DFT results

When P4/mmm BaNb7O9(001) on Pnma IrSi(101) is calculated with r2SCAN+rVV10, the W_sep is 1.43 J/m², the d_min (film–substrate) is 1.86 Å and the contact potential difference (CPD) is -2.07 eV.
When Pt(100) on top of In₂O₃(100) is calculated with r2SCAN+rVV10 with HSE06 band edges (remark: this method failed a lab check: a barrier's change between two metals on one substrate), the n-SBH is 0.103 eV and the p-SBH is 2.50 eV.
We ran r²SCAN on V₅AlC₂ (Immm) and found that its formation energy from the elements is -0.44 eV atom⁻¹.
When VW (Pm3̄m) is calculated with r²SCAN, the formation energy from the elements is -0.08 eV atom⁻¹.
We ran r2SCAN+rVV10 with HSE06 band edges on a PbCl₂(001)/Te₂SO₇(110) heterostructure, fit 4 and found that its hole barrier from PbCl₂ into Te₂SO₇ is 0.682 eV and its electron barrier from Te₂SO₇ into PbCl₂ is 0.115 eV.
We ran r2SCAN+rVV10 with HSE06 band edges on a GaP(111)B/hexagonal ZnS(0001)A [4H polytype] heterostructure and found that its hole barrier from GaP into ZnS is 0.729 eV and its electron barrier from ZnS into GaP is -0.500 eV. Experiment gives the interface of ZnS with GaP a valence band offset of 0.83 eV (GaP's edge is the higher).
We ran r2SCAN+rVV10 with HSE06 band edges on F-43m ZnTe(100) on Pbam PbZrO3(001) and found that its hole barrier from ZnTe into PbZrO₃ is 1.56 eV and its electron barrier from PbZrO₃ into ZnTe is 0.0576 eV.
When Pnma MoO3(100) on I41/amd Mg2NF(001) is calculated with r2SCAN+rVV10 with HSE06 band edges, the hole barrier from MoO₃ into Mg₂NF is -1.61 eV and the electron barrier from Mg₂NF into MoO₃ is -2.08 eV.